{"formula": "low-density non-crystalline InGaZnO₄ (mass density 5.53 g/cm³)", "case": "O atom (bonded to 3 In; 3.86 Å from the defect) at an O vacancy (charge +2; the missing O was bonded to 3 In; nearest metals In at 2.3 Å, In at 2.4 Å, In at 3.0 Å, Ga at 3.5 Å and In at 3.6 Å)", "xc": "r2SCAN", "remark": "such values missed their lab check; a learned potential made the glass; includes a lasting rearrangement of the glass", "C_Q(¹⁷O) [MHz]": 4.58, "electric field gradient asymmetry parameter": 0.86}